Calculated properties

At the r2SCAN level, MgTiF6 (space group R-3) (at 300 K) shows a grain-interior phonon thermal conductivity parallel to a at 100 nm grain size of 3.5 W/m·K, an intragrain lattice thermal conductivity along b for a grain size of 100 nm of 3.5 W/m·K and a κL ∥ c (within one 100 nm grain) of 4.3 W/m·K.

According to r²SCAN+U, triclinic MgFeV(P2O7)2 (space group P1) (T/K = 300) has an ω at 50% κph accumulation (100 nm grains) of 69 cm-1 and an ω at 90% κph accumulation (100 nm grains) of 206 cm-1.

According to r²SCAN + spin-orbit coupling, monoclinic Sb2OTe2 (space group C2/m) (remark: The undoped crystal's own electrons and holes change the coefficient by 10 μV/K or more up to 10¹⁹ per cm³ at 300 K, up to 10²⁰ at 600 K and up to 10²⁰ at 900 K, and the second set's often at heavier doping and lower temperature too. Those values, of which some even have their sign reversed, hang on the gap, and on giving electrons and holes the same relaxation time. r2SCAN usually makes a gap too narrow. HSE06 gives these bands a gap of 0.35 eV) has a largest principal value of the undoped σ/τ tensor at 300 K of 0.36 ×10¹⁸ per Ω m s, a largest principal value of the undoped σ/τ tensor at 600 K of 5.6 ×10¹⁸ per Ω m s, a largest principal value of the undoped σ/τ tensor at 900 K of 16 ×10¹⁸ per Ω m s, an intrinsic conductivity per relaxation time σ/τ at 300 K along the second most conductive axis of 0.13 ×10¹⁸ per Ω m s, an intrinsic conductivity per relaxation time σ/τ at 600 K along the second most conductive axis of 1.7 ×10¹⁸ per Ω m s and an intrinsic conductivity per relaxation time σ/τ at 900 K along the second most conductive axis of 4.0 ×10¹⁸ per Ω m s.

At the r²SCAN + spin-orbit coupling level, holes in CaInNbO5 (space group C2/c) shows an absolute Seebeck coefficient S(T = 900 K) at doping level N = 1e+18 cm⁻³ of 804 μV/K, an absolute Seebeck coefficient S(T = 900 K) at doping level N = 1e+19 cm⁻³ of 605 μV/K, an absolute Seebeck coefficient S(T = 900 K) at doping level N = 1e+20 cm⁻³ of 406 μV/K and an absolute Seebeck coefficient S(T = 900 K) at doping level N = 1e+21 cm⁻³ of 206 μV/K.

At the r²SCAN + spin-orbit coupling level, holes in monoclinic Cu2HgGeTe2Se2 (space group C2) (remark: The undoped crystal's own electrons and holes change the coefficient by 10 μV/K or more up to 10¹⁹ per cm³ at 300 K, up to 10²⁰ at 600 K and up to 10²⁰ at 900 K, and the second set's often at heavier doping and lower temperature too. Those values, of which some even have their sign reversed, hang on the overlap, and on giving electrons and holes the same relaxation time. r2SCAN can close a real gap. HSE06 gives these bands a gap of 0.34 eV) shows an absolute Seebeck coefficient S(T = 900 K) at doping level N = 1e+18 cm⁻³ of -61 μV/K, an absolute Seebeck coefficient S(T = 900 K) at doping level N = 1e+19 cm⁻³ of -49 μV/K, an absolute Seebeck coefficient S(T = 900 K) at doping level N = 1e+20 cm⁻³ of 76 μV/K and an absolute Seebeck coefficient S(T = 900 K) at doping level N = 1e+21 cm⁻³ of 123 μV/K.

At the r²SCAN + spin-orbit coupling level, electrons as charge carriers in orthorhombic potassium cyanide (space group Pmmn) shows an absolute Seebeck coefficient S(T = 900 K) at doping level N = 1e+18 cm⁻³ of -734 μV/K, an absolute Seebeck coefficient S(T = 900 K) at doping level N = 1e+19 cm⁻³ of -536 μV/K, an absolute Seebeck coefficient S(T = 900 K) at doping level N = 1e+20 cm⁻³ of -342 μV/K and an absolute Seebeck coefficient S(T = 900 K) at doping level N = 1e+21 cm⁻³ of -172 μV/K.

At the r2SCAN level, orthorhombic MgSnN2 (magnesium tin nitride) (space group Pna2_1) shows a F_vib(50 K) of 73 meV atom⁻¹, a F_vib(100 K) of 72 meV atom⁻¹, a F_vib(200 K) of 64 meV atom⁻¹, a F_vib(298 K) of 50 meV atom⁻¹, a F_vib(600 K) of -29 meV atom⁻¹ and a F_vib(1000 K) of -187 meV atom⁻¹.

At the r2SCAN level, monoclinic KZnBr3·2H2O (space group P2_1/c) (remark: without LO-TO splitting) shows a maximum zone-center phonon frequency (no LO-TO splitting) of 3740 cm-1.

At the r2SCAN level, hexagonal Ca3La3(BO3)5 (space group P6_3mc) shows a Frohlich coupling strength for holes of 4.56, an E_bind of the hole polaron of 280 meV, a m* (hole polaron) of 5.3 m₀ and a mean LO phonon frequency ωLO of 57 meV.

According to r²SCAN+rVV10, monoclinic Al2GeBr8 (space group C2/m) has an average on-site force constant of Al of 205 N/m, an average on-site force constant of Ge of 63 N/m and an average on-site force constant of Br of 77 N/m.

According to r²SCAN + spin-orbit coupling, holes in CaNb2O6 (space group Pbcn) has an absolute Seebeck coefficient S(T = 300 K) at doping level N = 1e+18 cm⁻³ of 707 μV/K, an absolute Seebeck coefficient S(T = 300 K) at doping level N = 1e+19 cm⁻³ of 509 μV/K, an absolute Seebeck coefficient S(T = 300 K) at doping level N = 1e+20 cm⁻³ of 314 μV/K and an absolute Seebeck coefficient S(T = 300 K) at doping level N = 1e+21 cm⁻³ of 141 μV/K.

At the r2SCAN level, half-Heusler ZrIrAs shows a highest polar LO phonon frequency of 238 cm-1.